Computed values

Within DFT (PBE), neutral Al_In (6-fold site) in AlGaIn2O6 (#8) (30-atom supercell) is found to have a mean outward shift of the defect site's first shell of neighbours of -0.145 Å and a largest shift of a host atom of 0.264 Å.
Within DFT (PBEsol), a neutral Co vacancy in Heusler Co2MnGa (Fm-3m) (32-atom cell) is found to have a mean outward shift of the defect site's first shell of neighbours of -0.089 Å and a largest shift of a host atom of 0.109 Å.
Neutral V_Al (6-fold site) in AlGaO3 (#160) (40-atom supercell) was studied in DFT (PBEsol), where its mean outward shift of the defect site's first shell of neighbours equals 0.247 Å and its largest shift of a host atom equals 0.267 Å.
Neutral Ir_Cu in Al3CuIrMo3 (#156) (32-atom supercell) was studied in DFT (PBEsol), where its mean outward shift of the defect site's first shell of neighbours equals -0.004 Å and its largest shift of a host atom equals 0.112 Å.
Within DFT (PBEsol), neutral V_Te in PdSeTe (#156) (27-atom supercell) is found to have a mean outward shift of the defect site's first shell of neighbours of 0.001 Å and a largest shift of a host atom of 0.086 Å.
A neutral Se vacancy in Hg2ZnS2Se (P3m1) (24-atom cell) was studied in DFT (PBE), where its mean outward shift of the defect site's first shell of neighbours equals -0.337 Å and its largest shift of a host atom equals 0.619 Å.
Within DFT (r2SCAN), a neutral Ca vacancy in Ca6BiSiN2 (Fm-3m) (40-atom cell) is found to have a mean outward shift of the defect site's first shell of neighbours of 0.150 Å and a largest shift of a host atom of 0.163 Å.
Neutral V_O (next to 2 Mg and 2 Mo) in majindeite (Mg2Mo3O8) (26-atom supercell) was studied in DFT (PBEsol), where its mean outward shift of the defect site's first shell of neighbours equals -0.034 Å and its largest shift of a host atom equals 0.205 Å.
Neutral V_As (next to 2 Al and 2 Ga) in Al2As3Ga4P3 (#8) (36-atom supercell) was studied in DFT (PBE), where its mean outward shift of the defect site's first shell of neighbours equals -0.189 Å and its largest shift of a host atom equals 0.427 Å.
Within DFT (PBE), neutral V_Si (site 1 of 2) in HfO8Si2Zr (#119) (36-atom supercell) is found to have a mean outward shift of the defect site's first shell of neighbours of 0.075 Å and a largest shift of a host atom of 0.102 Å.
Within DFT (PBEsol), neutral V_As (next to 4 Ga) in As2Ga2InN (#156) (24-atom supercell) is found to have a mean outward shift of the defect site's first shell of neighbours of -0.153 Å and a largest shift of a host atom of 0.669 Å.
Within DFT (r2SCAN), neutral V_Sb (site 1 of 4) in AlIn5N2Sb4 (#6) (24-atom supercell) is found to have a mean outward shift of the defect site's first shell of neighbours of -0.247 Å and a largest shift of a host atom of 0.698 Å.
Neutral V_Ru in B2 ruthenium monoaluminide (32-atom supercell) was studied in DFT (r2SCAN), where its mean outward shift of the defect site's first shell of neighbours equals 0.020 Å and its largest shift of a host atom equals 0.021 Å.
Within DFT (PBEsol), neutral V_In (site 1 of 5) in Al3In5P8 (#160) (48-atom supercell) is found to have a mean outward shift of the defect site's first shell of neighbours of -0.342 Å and a largest shift of a host atom of 0.410 Å.
Within DFT (r2SCAN), a neutral Sb-on-In antisite in zinc-blende InSb (F-43m) (32-atom cell) is found to have a mean outward shift of the defect site's first shell of neighbours of 0.130 Å and a largest shift of a host atom of 0.130 Å.
A neutral P vacancy (site 1 of 2) in Al6P5N (P31m) (36-atom cell) was studied in DFT (r2SCAN), where its mean outward shift of the defect site's first shell of neighbours equals -0.167 Å and its largest shift of a host atom equals 0.363 Å.
Within DFT (PBEsol), a neutral N vacancy (site 2 of 4) in SiGe2N4 (P21/m) (28-atom cell) is found to have a mean outward shift of the defect site's first shell of neighbours of -0.111 Å and a largest shift of a host atom of 0.355 Å.
Within DFT (PBEsol), a neutral N vacancy (site 1 of 2) in β-Ge3N4 (P63/m) (28-atom cell) is found to have a mean outward shift of the defect site's first shell of neighbours of -0.109 Å and a largest shift of a host atom of 0.147 Å.
Within DFT (PBEsol), a neutral Sc vacancy in MgScGaO4 (R3m) (28-atom cell) is found to have a mean outward shift of the defect site's first shell of neighbours of 0.255 Å and a largest shift of a host atom of 0.400 Å.
Within DFT (PBE), neutral V_Al (6-fold site) in Al3O6Y (#12) (30-atom supercell) is found to have a mean outward shift of the defect site's first shell of neighbours of 0.235 Å and a largest shift of a host atom of 0.419 Å.
Within DFT (PBEsol), neutral P_Ga in Al3Ga2P5 (#44) (30-atom supercell) is found to have a mean outward shift of the defect site's first shell of neighbours of 0.025 Å and a largest shift of a host atom of 0.034 Å.
Within DFT (r2SCAN), a neutral Mg-on-Zn antisite (site 4 of 4) in MgCdZn4O6 (P3m1) (36-atom cell) is found to have a mean outward shift of the defect site's first shell of neighbours of -0.015 Å and a largest shift of a host atom of 0.033 Å.
A neutral Pb vacancy in rock-salt PbTe (Fm-3m) (32-atom cell) was studied in DFT (PBEsol), where its mean outward shift of the defect site's first shell of neighbours equals 0.008 Å and its largest shift of a host atom equals 0.040 Å.
A neutral Sb vacancy (site 3 of 4) in Ga3Al2AsSb4 (Cm) (30-atom cell) was studied in DFT (PBEsol), where its mean outward shift of the defect site's first shell of neighbours equals -0.333 Å and its largest shift of a host atom equals 1.268 Å.